Simulation summary

* CrP(1 0 0) slab in I4_1md, 7.5 Å film: r2SCAN DOS near E_F (about ±0.2 eV) 0.629 states/eV per atom, spin polarisation in the vicinity of the Fermi level 8.39 %, highest spin magnetic moment among all atomic sites 3.505 μB
* HfGe in Fm-3m: PBEsol DOS near E_F (about ±0.2 eV) 0.269 states/eV per atom, mean Fermi speed 4.864 10⁵ m/s
* MoCoGa in I4mm: vdW-DF2 DOS near E_F (about ±0.2 eV) 0.647 states/eV per atom, mean Fermi speed 2.903 10⁵ m/s, spin polarisation in the vicinity of the Fermi level 29.18 %, highest spin magnetic moment among all atomic sites 0.334 μB
* Ca3Ag2(1 0 0) slab in P4/mbm, 16.0 Å film: HSE12s+SOC (remark: doubtful) DOS near E_F (about ±0.2 eV) 0.600 states/eV per atom
* MgPt5Zn4(1 1 0) slab in P4/mmm, 8.1 Å film: r2SCAN+SOC DOS near E_F (about ±0.2 eV) 0.361 states/eV per atom
* Zr2Co2Sn(1 0 1) slab in P4/mbm, 11.9 Å film: r2SCAN DOS near E_F (about ±0.2 eV) 0.799 states/eV per atom
* ScZnIn2(0 0 1) slab in Cmcm, 12.4 Å film: HSE06 DOS near E_F (about ±0.2 eV) 0.565 states/eV per atom
* Ta10W(1 0 0) slab in C2/m, 17.5 Å film: HSE12s DOS near E_F (about ±0.2 eV) 0.899 states/eV per atom
* CoZnSn(0 1 0) slab in Ama2, 8.1 Å film: r2SCAN DOS near E_F (about ±0.2 eV) 0.485 states/eV per atom, spin polarisation in the vicinity of the Fermi level -6.50 %, highest spin magnetic moment among all atomic sites 1.774 μB
* Ta3W2Mo3(0 1 0) slab in Immm, 9.0 Å film: LDA (remark: doubtful) DOS near E_F (about ±0.2 eV) 0.627 states/eV per atom
* Sc2BiTe(11-20) slab in R-3m, 4.2 Å film: BEEF-vdW DOS near E_F (about ±0.2 eV) 1.054 states/eV per atom
* VRh3Ga2 in P4/mmm, (110) surface, 6.0 Å film: HSE06 DOS near E_F (about ±0.2 eV) 0.458 states/eV per atom
* Pt2AgGa2(1 0 0) slab in P4/mbm, 11.1 Å film: HSE06 DOS near E_F (about ±0.2 eV) 0.258 states/eV per atom
* NbIr8 in I4/mmm, (110) surface, 11.6 Å film: PBEsol DOS near E_F (about ±0.2 eV) 1.119 states/eV per atom
* TiSe2 in P63/mmc, sheet, 1 layer: rev-vdW-DF2 DOS near E_F (about ±0.2 eV) 0.334 states/eV per atom
* Sr2ZnGeN(0 1 0) slab in P2_1/m, 9.4 Å film: HSE06 DOS near E_F (about ±0.2 eV) 0.518 states/eV per atom